{"compound": "second transition state in the aqueous cleavage of the Ge-Ge bond of Ge(GeH3)(OH)F-GeH3 (a cluster model of germanium) by water", "system": "3 further explicit waters, in pure water, associative path; at this point: Ge-Ge breaks", "method": "B3LYP-D4/C-PCM", "length of the Ge–Ge bond to the leaving group [Å]": 3.645, "magnitude of the imaginary vibrational frequency [1/cm]": 30}
{"compound": "first transition state in the aqueous cleavage of the Ge-Ge bond of Ge(GeH3)2(OH)-GeH3 (a cluster model of germanium) by NH2O⁻", "system": "3 further explicit waters, etchant at 1 mol/L, associative path; at this point: Ge-O forms and H transfer", "method": "B3LYP-D4/C-PCM", "length of the Ge–Ge bond to the leaving group [Å]": 2.437, "magnitude of the imaginary vibrational frequency [1/cm]": 826, "forming Ge–O bond distance [Å]": 2.644, "angle between the incoming and leaving groups at the reaction center [°]": 79}
{"compound": "first transition state in the aqueous cleavage of the Ge-Ge bond of Ge(GeH3)(OH)F-GeH3 (a cluster model of germanium) by HF2⁻", "system": "3 further explicit waters, etchant at 1 mol/L, associative path; at this point: Ge-F forms and 2 H transfers", "method": "B3LYP-D4/C-PCM", "remark": "the vibrations don't confirm a saddle", "length of the Ge–Ge bond to the leaving group [Å]": 2.445, "magnitude of the imaginary vibrational frequency [1/cm]": 13, "forming Ge–F bond distance [Å]": 2.752, "angle between the incoming and leaving groups at the reaction center [°]": 75}
{"compound": "second transition state in the aqueous oxidation of the Ge-Ge bond of Ge(OH)3-GeH3 (a cluster model of germanium) by H2O2 with F⁻", "system": "3 further explicit waters, etchant at 1 mol/L, its parts already together, multistep oxidation; at this point: Ge-O forms, Ge-Ge breaks, O-O breaks and 2 H transfers", "method": "B3LYP-D4/C-PCM", "length of the Ge–Ge bond to the leaving group [Å]": 2.602, "magnitude of the imaginary vibrational frequency [1/cm]": 505}
{"compound": "second intermediate in the aqueous cleavage of the Ge-Ge bond of Ge(GeH3)(OH)F-GeH3 (a cluster model of germanium) by HF2⁻", "system": "3 further explicit waters, etchant at 1 mol/L, associative path; at this point: with the bond broken and a new group on the center", "method": "B3LYP-D4/C-PCM", "length of the Ge–Ge bond to the leaving group [Å]": 4.142}